DFT results

| crystal | space group | case | measured | functional | remark | heat of formation [eV per atom] |
|---|---|---|---|---|---|---|
| Ce3HfO8 | C2/m | - | - | MACE-MPA-0+D3(BJ) (machine-learned potential) | - | -3.67 |
| In4NPAs2 | P1 | - | - | DFT (PBE) | - | -0.04 |
| TaVWC2 | R3m | - | - | DFT-LDA | doubtful: it includes the strain energy of another functional's geometry | -0.45 |
| MnGa2PbO6 | P-6m2 | - | - | revTPSS | doubtful: it includes the strain energy of another functional's geometry | -1.20 |
| Ca2Mn2O5 | Pbam | - | - | DFT (PBEsol) | not the ground state | -2.31 |
| In6P5As | C222 | - | - | PET-OMAD-S (machine-learned potential) | - | -0.20 |
| TiSiC2 | P3m1 | - | - | PET-MAD-S 1.6 (machine-learned potential) | - | -0.28 |
| potassium hexafluorogallate | Fm-3m | - | - | DFT (r2SCAN) | doubtful: it includes the strain energy of another functional's geometry | -3.04 |
| Cu4SnP10 | R3m | - | - | DFT (r2SCAN) | doubtful: it includes the strain energy of another functional's geometry | -0.18 |
| gallium telluride | R3m | - | GaTe (C2/m): formation enthalpy -78.8 kJ/mol (298 K, calorimetry) | DFT-LDA | doubtful: it includes the strain energy of another functional's geometry | -0.29 |
| Sr3In | Fm-3m | - | - | PW91 | - | -0.26 |
| Cd2SO | P4/mmm | - | - | DFT (PBEsol) | - | -0.65 |
| GaSc2N3 | P3m1 | - | - | DFT (PBEsol) | doubtful: it includes the strain energy of another functional's geometry | -1.31 |
| CdSb2SnS6 | - | sheet | - | DFT (PBE) | doubtful: it includes the strain energy of another functional's geometry | -0.12 |
| PtCuAl4 | P4/mmm | - | - | DFT (r2SCAN) | - | -0.38 |
| InB2N3 | P-6m2 | - | - | SevenNet-0 (machine-learned potential) | doubtful: it includes the strain energy of another functional's geometry | 0.13 |